{"compound": "W in place of one Si atom 5.0 Å below the Si/Ti-terminated TiSi(210) surface", "system": "axes b < c < a", "method": "rev-vdW-DF2", "height of W above the clean surface's top atoms [Å]": -4.74, "displacement of W from the lattice site [Å]": 0.37, "distance from W to the nearest Ti [Å]": 2.54, "distance from W to the nearest Si [Å]": 2.54, "Bader charge of W [e]": -0.94, "largest displacement of a host atom [Å]": 0.33}